First-principles data

PBE0-D3(BJ)/SMD//B3LYP-D4 predicts that the H3O⁺-assisted cleavage of the Si-Si bond in the silicon model cluster Si(SiH3)2F-SiH3 by HF in water (3 extra explicit H2O, [preassociated etchant] = 1 M, associative mechanism) (remark: this method missed its lab check; the change with temperature is unreliable) has a log₁₀(k_TST/s⁻¹) per bond (80 °C, [preassociated etchant] = 1 M) of -9.0.

r2SCAN ΔSCF on r2SCAN+rVV10 geometries gives an N atom (in C6H18N3Ti; bonded to 2 C and Ti, and to Ni of the surface) of the adsorbed product of the step Ti(NMe2)4 → Ti(NMe2)3* + NMe2* on bare Ni(111) (coverage 1.20 per nm²) (remark: its lab check passed, but had no case like this; the product may have lower forms) a N 1s BE (vs. EF, one-point calibration to experiment) of 398.36 eV.

vdW-DF2 gives NO adsorbed on the clean Pd(111) surface (molecular adsorption, coverage 0.95 nm⁻²) a shortest bond from adsorbate N to surface Pd of 2.08 Å.

HSE predicts that V_O with 2 added H near the m-HfO2(001)/a-SiO2 interface (0.2 Å from interface 1, on the monoclinic HfO2 side) (remark: one site in one model) has a net spin moment of the cell at charge -1 of 1 μB and a peak single-atom spin from Hirshfeld population analysis, on Hf, in the -1 charge state of 0.33 μB.

r2SCAN+rVV10 predicts that the band of the rock of CH3 bonded to Si (mixed with the bend of OH bonded to two Al; the highest in wavenumber of 3 such; 3 modes per cell) at the reacting site before the step O-SiMe3* + ZnEt2 → O-ZnEt* + SiMe3Et (earlier: SiMe3(NMe2) binds at O-H and loses NMe2 as HNMe2) on hydroxylated α-Al2O3(0001) with a bridging OH density of 15.3 nm⁻² (supercell cross-section 1.4 nm²) (remark: such values missed their lab check in r2SCAN+rVV10) has a position of the band's lowest-lying mode in the harmonic approximation of 806 cm-1, an upper end of the band's harmonic frequency range of 851 cm-1, a harmonic infrared absorption frequency for surface-normal polarisation of 824 cm-1 and a band position (harmonic, electric vector parallel to the surface) of 832 cm-1.

dielectric-dependent range-separated hybrid r2SCAN predicts that C substituting for an outer N atom in free-standing monolayer WSi2N4 has a most stable charge state for EF at midgap of -1 e, a most positive thermodynamically stable charge of 0.00 e and a lowest stable charge state of -1 e.

RPBE on r2SCAN geometries gives one impact of a neutral 50 eV Ar atom on clean (100) surface of copper (normal incidence, impact line 0.95 Å from one top Cu atom and 1.75 Å from another top Cu atom, slab at 0 K) (remark: not checked against measurements; an atom ended towards the impact's periodic image; one trajectory, not a mean) an energy of the relaxed post-impact slab and all outgoing species at rest, relative to the initial slab plus the isolated projectile of 0.56 eV.

r²SCAN predicts that a Zn atom (bonded to 5 O; 3.79 Å from the defect) at an O vacancy holding one H (charge +1; as H on metal; the missing O was bonded to 3 In and 1 Zn; nearest metals In at 2.0 Å, Zn at 2.2 Å, In at 2.2 Å, In at 2.7 Å and Zn at 3.3 Å) in amorphous In-Zn oxide (In:Zn = 2:1) (remark: such values missed their lab check; a learned potential made the glass) has a ⁶⁷Zn quadrupole coupling C_Q (eQV_zz/h) of 19.8 MHz and an asymmetry parameter η of the electric field gradient tensor of 0.18.

rev-vdW-DF2 predicts that the transition-state structure for N diffusing into the Ru(10-11) slab (weakest-bound atom of a 4.5 atoms/nm² N adlayer (3 per supercell), between its preferred adsorption site and its preferred subsurface site in the top 2.15 Å, others still adsorbed) has a h_N above the clean-surface top atomic plane of -0.23 Å, a nearest-neighbor N–Ru distance of 1.84 Å, a shortest distance from this nitrogen atom to another nitrogen atom of the layer of 3.64 Å and a q_Bader(N) of -0.96 e.

r²SCAN gives an O atom (bonded to 2 In and 1 Ga; 3.49 Å from the defect) at interstitial H (charge +1; as a hydroxyl; nearest metals In at 2.6 Å, In at 2.6 Å, In at 3.0 Å, In at 3.4 Å and In at 3.4 Å) in amorphous indium-gallium oxide (1:1 In:Ga) (remark: not checked against measurements; a learned potential made the glass; without the cell's charged background, about 0.2 eV higher per unit of positive charge; with the core hole its sign may differ) an initial-state O 1s core-level shift (CLS) from the mean O binding energy in the defect-free film of -0.31 eV and an initial-state oxygen 1s core-electron binding energy minus that of the same atom without the defect of -0.04 eV.

PBEsol ΔSCF on HSE06 geometries gives a Ga atom (bonded to 4 N at 1.91 to 1.95 Å; 3.8 Å from the defect's centre; 1.0 Å into the GaN from the interface at the Ga face (0001) of GaN) at interstitial H (charge -1; 2.3 Å into the Al0.25Ga0.75N from the interface at the Ga face (0001) of GaN) in a stack of Al0.25Ga0.75N/GaN(0001) with the Al0.25Ga0.75N coherently strained to the substrate (remark: atoms' shifts narrowly missed their lab check; one small model of the interface; the alloy is an ordered stand-in) an EB(Ga 2p) − ⟨EB⟩(Ga 2p inside defect-free GaN) of -0.38 eV, an initial-state contribution to the Ga 2p core-level shift relative to the mean line position inside defect-free GaN of -0.37 eV and a screening part of ΔBE(Ga 2p) vs. avg. BE inside defect-free GaN of -0.01 eV.

RPBE on r2SCAN geometries predicts that Ge migration by the vacancy mechanism in NbAl3 in I4/mmm (on Al's site, paired with a vacancy of Al, rich limits set by the pure elements or spontaneous vacancies, ignoring other compounds) (remark: the same calculation in r2SCAN missed its lab check; diffusion in real samples may be far faster) has an activation energy of diffusion with equilibrium vacancies, Nb-rich of 2.19 eV and an activation energy of diffusion with equilibrium vacancies, Al-rich of 2.74 eV.

GGA-PBEsol predicts that the band of the Hf-Cl stretch of Cl bonded to Hf (the higher in wavenumber of 2 such; one mode per cell) at the reacting site after the step Ta-O-H* + HfCl4 → Ta-O-HfCl3* + HCl (earlier: TaCl5 binds at O-H and loses Cl as HCl, then H2O replaces the grafted group's Cl with OH, releasing HCl (four times)) on OH-terminated α-cristobalite SiO2(101) with 4.9 single Si-OH groups per nm² (supercell cross-section 1.6 nm²) (remark: not checked against measurements; the product may have lower forms; less sure, as it couples to atoms that were held) has an integrated IR absorption intensity per cell, polarised along the surface normal of 58 km/mol.

PBEsol ΔSCF on r2SCAN+rVV10 geometries predicts that a C atom (in C4H10Al; bonded to 3 H and C; one of 2 alike) of reacted AlEt3 (split into C4H10AlF (with F from the slab, on F) and C2H5 (on Si)) on (0001)-oriented β-Si3N4 with 6.0 F per nm² and 6.0 NH per nm² (coverage 0.67 × 10¹⁴ cm⁻²) (remark: its lab check passed, but had no case like this; other products may be lower) has a BE(C 1s) relative to E_vac of the surface prior to adsorption (single-line experimental calibration) of 289.84 eV.

rev-vdW-DF2 on r2SCAN+rVV10 geometries predicts that the reaction Si-O + H2S → Si-SH + H-O of one molecule with one Si-O bond in FSG dielectric (SiOF) with [F] = 7 at.% (Si36F8O68) (for one representative 1.61 Å Si–O bond, attacked Si coordinated by 4 O, leaving O by 2 Si, Si–O–Si angle 168°) (remark: not checked against measurements; the glass is a bond-switching model) has an E(pre-reaction complex) − E(empty glass) − E(free molecule) of 0.25 eV.

PBEsol ΔSCF on r2SCAN geometries predicts that the germanium–titanium complex (Ge_Zr–Ti_Zr) in monoclinic ZrO2 (charge -2, atom: Ti with 7 O at 1.85 to 2.37 Å, part of the defect) (remark: such values missed their lab check, which had only other elements; less sure, as charge may have moved towards the hole) has a Ti 2p core-level binding energy shift relative to substitutional Ti on the Zr site in charge state 0 of -1.00 eV.

G0W0@ωB97X-D3(BJ)//ωB97X-D3(BJ) gives gaseous GaMe2(NC4H8) (name: dimethyl(pyrrolidino)gallium) a BE of occupied level 1 (levels counted from the highest, degeneracies grouped) of 8.1 eV.

binary-encounter-Bethe (BEB) theory on Hartree-Fock orbitals with an ωB97M-V threshold gives gaseous AlMe(tBu) (name: (tert-butyl)(methyl)aluminium) (remark: this method missed its lab check) a maximum total ionisation cross section by electron impact of 17.5 Å².

r2SCAN + transition-state theory with a kT/h prefactor predicts that a Ge dangling bond (backed by two Ge and one O) near the interface of Al2O3 on Ge(001) (0.9 Å into the Ge from interface 1, the upper (001) face of Ge against Al2O3, total charge -1, reaction: Ge-H + H in a bond of the channel → bare Ge + H2) (remark: one path at one site in one model; the reactants have a lower arrangement; not checked against measurements) has a lg(kf/s⁻¹), ZPE-corrected, at 125 °C of 7.6 and a lg(kf/s⁻¹), ZPE-corrected, at 400 °C of 10.0.

DD-PBE0 on HSE06 geometries predicts that the nitrogen–vacancy complex (N_O–V_Mg) in MgO in Fm-3m, #225 (charge -1, spin 1, about C2v symmetry, nucleus: O with 6 Mg at 2.09 to 2.15 Å, 2.97 Å from the atom with the most spin, mean of 4 alike) has an isotropic ¹⁷O hyperfine constant A_iso of -2.69 MHz, an anisotropic ¹⁷O hyperfine coupling constant b (A∥ = a + 2b) of -2.33 MHz, a ¹⁷O nuclear quadrupole coupling e²Qq/h of 0.47 MHz and an atomic spin population (Voronoi partitioning) of 0.022 electrons.

r²SCAN gives an added Cl atom (bonded to 1 Ta at 2.48 Å and 2 Hf at 2.52 to 2.56 Å; 2.2 Å into the monoclinic HfO2(001) from the electrode's outer plane) at Cl on O's site (2.2 Å into the monoclinic HfO2(001) from the electrode's outer plane) in a stack of m-HfO2(001) between two TaN(001) contacts (remark: one small model of the interface; the stack has a lower, rebuilt form) a ground-state Bader charge of Cl of -0.77 e and an electron gain Δn at the core-hole site (bands within ~1 eV of EF) of 0.04.

LAK on r2SCAN geometries gives S-doped GaP (F-43m, 7.7×10²⁰ cm⁻³, 3.12% of P sites substituted) (periodically repeated neutral dopants, lattice constants fixed at the undoped r2SCAN values, no SOC) (remark: the same calculation in HSE06 missed its lab check; the sampled k-points may miss some valleys) an optical effective mass for the same electron doping modelled by a uniform neutralising background instead of dopants of 0.443 m_0 and an unscreened plasma frequency of the undoped host with the same number of electrons in a jellium background of 1.55 eV.

HSE06 on r2SCAN geometries gives a Zn atom (bonded to 4 O at 1.91 to 2.25 Å) in amorphous indium-zinc oxide (1:1 In:Zn) (sample 5, generated by quenching, no defect introduced) (remark: such values missed their lab check; a learned potential made the glass) a ⁶⁷Zn quadrupole coupling C_Q (eQV_zz/h) of 37.2 MHz.

TASK predicts that a Si dangling bond (backed by two N and one O) with Al in place of the Si near the interface of SiO2 on Si3N4 (0.7 Å into the a-Si3N4 from interface 2) (remark: one site in one model; shallow levels aren't counted; includes a wider rearrangement of the stack) has a thermodynamically stable charge state with EF at the valence band maximum of amorphous Si3N4 of 0.00 e and a most stable charge state when EF lies at the CBM of a-Si3N4 of -1 e.